amorphous InGaZnO4 of low density (5.24 g/cm³), Zn atom (neighbours O at 1.88, 1.89, 2.03 and 2.04 Å; nearest metal In at 2.79 Å; 4.38 Å from the defect) at an O vacancy (charge +1; the missing O was bonded to 1 In, 2 Ga and 1 Zn; nearest metals Ga at 1.8 Å, Ga at 1.9 Å, In at 2.7 Å, Zn at 2.9 Å and Zn at 3.7 Å) by r2SCAN meta-GGA (remark: not checked against measurements; a learned potential made the glass; the isotropic part lacks core polarization; this form is never the stable one in HSE06) → ⁶⁷Zn Fermi contact coupling constant 11.1 MHz, smallest-magnitude ⁶⁷Zn A-tensor principal component 10.5 MHz, ⁶⁷Zn hyperfine principal value (intermediate in magnitude) 10.7 MHz, ⁶⁷Zn hyperfine coupling A$_{zz}$ (largest-magnitude principal value) 12.1 MHz
amorphous In-Zn mixed oxide with a molar In-to-Zn ratio of 1:5, Zn atom (neighbours O at 1.91, 1.96, 2.01 and 2.02 Å; nearest metal In at 2.86 Å; 4.79 Å from the defect) at an O vacancy (charge +1; the missing O was bonded to 4 Zn; nearest metals Zn at 1.8 Å, Zn at 2.1 Å, Zn at 2.3 Å, Zn at 2.6 Å and Zn at 3.6 Å) by HSE06 on r2SCAN geometries (remark: not checked against measurements; a learned potential made the glass; it may ionize in a larger cell; the isotropic part lacks core polarization; this form is never the stable one in HSE06) → ⁶⁷Zn Fermi contact coupling constant 15.4 MHz, smallest-magnitude ⁶⁷Zn A-tensor principal component 14.5 MHz, ⁶⁷Zn hyperfine principal value (intermediate in magnitude) 14.7 MHz, ⁶⁷Zn hyperfine coupling A$_{zz}$ (largest-magnitude principal value) 16.9 MHz
amorphous In-Zn mixed oxide with a molar In-to-Zn ratio of 1:2, Zn atom (neighbours O at 1.90, 1.93, 1.99 and 2.14 Å; H at 1.70 Å; nearest metal Zn at 3.02 Å; 1.7 Å from the defect) at interstitial H (charge 0; as H on metal; nearest metals Zn at 1.7 Å, In at 2.0 Å, Zn at 2.3 Å, In at 2.8 Å and In at 2.9 Å) by r2SCAN meta-GGA (remark: a learned potential made the glass; the structure isn't a minimum in HSE06; the isotropic part lacks core polarization; this form is never the stable one in HSE06) → ⁶⁷Zn Fermi contact coupling constant -50.2 MHz, smallest-magnitude ⁶⁷Zn A-tensor principal component -34.0 MHz, ⁶⁷Zn hyperfine principal value (intermediate in magnitude) -50.1 MHz, ⁶⁷Zn hyperfine coupling A$_{zz}$ (largest-magnitude principal value) -66.5 MHz
amorphous In-Zn mixed oxide with a molar In-to-Zn ratio of 1:3, Zn atom (neighbours O at 1.96, 1.98, 1.99 and 2.05 Å; nearest metal Zn at 2.86 Å; 3.84 Å from the defect) at interstitial H (charge 0; as H on metal; nearest metals Zn at 1.9 Å, Zn at 2.2 Å, Zn at 2.7 Å, Zn at 2.7 Å and Zn at 2.9 Å) by r2SCAN meta-GGA (remark: a learned potential made the glass; the isotropic part lacks core polarization; this form is never the stable one in HSE06) → ⁶⁷Zn Fermi contact coupling constant 0.3 MHz, smallest-magnitude ⁶⁷Zn A-tensor principal component -0.7 MHz, ⁶⁷Zn hyperfine principal value (intermediate in magnitude) -1.2 MHz, ⁶⁷Zn hyperfine coupling A$_{zz}$ (largest-magnitude principal value) 2.7 MHz
amorphous oxide with a metal composition of In:Ga:Zn = 1:3:6, Zn atom (neighbours O at 1.95, 1.96, 1.96 and 2.13 Å; nearest metal Ga at 2.88 Å; 3.63 Å from the defect) at an O vacancy (charge +1; the missing O was bonded to 1 In, 2 Ga and 1 Zn; nearest metals Ga at 1.7 Å, Zn at 1.9 Å, In at 2.5 Å, Ga at 2.7 Å and Ga at 3.0 Å) by r2SCAN meta-GGA (remark: not checked against measurements; a learned potential made the glass; it may ionize in a larger cell; the isotropic part lacks core polarization; this form is never the stable one in HSE06) → ⁶⁷Zn Fermi contact coupling constant 34.1 MHz, smallest-magnitude ⁶⁷Zn A-tensor principal component 33.4 MHz, ⁶⁷Zn hyperfine principal value (intermediate in magnitude) 33.7 MHz, ⁶⁷Zn hyperfine coupling A$_{zz}$ (largest-magnitude principal value) 35.3 MHz
amorphous Ga-Zn oxide (Ga:Zn = 2:1), Zn atom (neighbours O at 1.92, 1.95 and 2.01 Å; nearest metal Ga at 2.85 Å; 1.58 Å from the defect) at an O vacancy (charge +1; the missing O was bonded to 2 Ga and 1 Zn; nearest metals Zn at 1.6 Å, Ga at 1.7 Å, Ga at 3.1 Å, Ga at 3.3 Å and Ga at 3.3 Å) by HSE06 on r2SCAN geometries (remark: not checked against measurements; a learned potential made the glass; the isotropic part lacks core polarization; this form is never the stable one in HSE06) → ⁶⁷Zn Fermi contact coupling constant 306 MHz, smallest-magnitude ⁶⁷Zn A-tensor principal component 294 MHz, ⁶⁷Zn hyperfine principal value (intermediate in magnitude) 295 MHz, ⁶⁷Zn hyperfine coupling A$_{zz}$ (largest-magnitude principal value) 328 MHz
amorphous In-Zn mixed oxide with a molar In-to-Zn ratio of 2:1, Zn atom (neighbours O at 1.97, 1.98, 1.98 and 2.01 Å; H at 1.72 Å; nearest metal Zn at 2.80 Å; 1.72 Å from the defect) at interstitial H (charge 0; as H on metal; nearest metals Zn at 1.7 Å, In at 2.3 Å, Zn at 2.4 Å, Zn at 2.6 Å and In at 3.2 Å) by r2SCAN meta-GGA (remark: a learned potential made the glass; the structure isn't a minimum in HSE06; the isotropic part lacks core polarization; this form is never the stable one in HSE06) → ⁶⁷Zn Fermi contact coupling constant -65.2 MHz, smallest-magnitude ⁶⁷Zn A-tensor principal component -43.1 MHz, ⁶⁷Zn hyperfine principal value (intermediate in magnitude) -69.2 MHz, ⁶⁷Zn hyperfine coupling A$_{zz}$ (largest-magnitude principal value) -83.4 MHz
amorphous oxide with a metal composition of In:Ga:Zn = 2:1:3, Zn atom (neighbours O at 1.89, 1.96 and 1.98 Å; nearest metal In at 2.77 Å; 1.91 Å from the defect) with the most spin in its sphere at an O vacancy (charge +1; the missing O was bonded to 3 In and 1 Zn; nearest metals Zn at 1.9 Å, In at 2.1 Å, In at 2.6 Å, In at 2.6 Å and In at 3.2 Å) by LAK on r2SCAN geometries (remark: not checked against measurements; a learned potential made the glass; it may ionize in a larger cell; the isotropic part lacks core polarization; this form is never the stable one in HSE06) → ⁶⁷Zn Fermi contact coupling constant 296 MHz, smallest-magnitude ⁶⁷Zn A-tensor principal component 282 MHz, ⁶⁷Zn hyperfine principal value (intermediate in magnitude) 286 MHz, ⁶⁷Zn hyperfine coupling A$_{zz}$ (largest-magnitude principal value) 320 MHz